Computed values

Formula  Symmetry  Case  Functional  Cleavage energy [J/m2]
tellurium trioxide  No. 12  free-standing 2D crystal, 2L  r²SCAN+D3(BJ)  0.29
NaH2I  P21/m  sheet, 3 layers  r²SCAN+D3(BJ)  0.08
Sb6Se2Te7  No. 8  free-standing 2D crystal, 2L  HSE06+D3  0.26
Sn2TaS2Se4  No. 12  free-standing 2D crystal, thickness 1 layer  r²SCAN+D3(BJ)  0.32
MoSeTe  No. 58  free-standing 2D crystal, 2L  rVV10  0.48
ordered GeSe0.75Te0.25  No. 11  free-standing 2D crystal, thickness 1 layer  rev-vdW-DF2  0.43
ordered Hf0.25Zr0.75Se2  No. 166  free-standing 2D crystal, 2L  HSE06+D3  0.23
ReWS4  No. 59  free-standing 2D crystal, 2L  vdW-DF3-opt2  0.43
InSbGeTe4  No. 160  free-standing 2D crystal, thickness 1 layer  optPBE-vdW  0.33
Nb2Se  No. 129  free-standing 2D crystal, 3L  rev-vdW-DF2  0.50
PtS2Cl2  No. 12  free-standing 2D crystal, 3L  r²SCAN+D3(BJ)  0.31
TaMoS2Te2  Pm  sheet, 3 layers  rVV10  0.57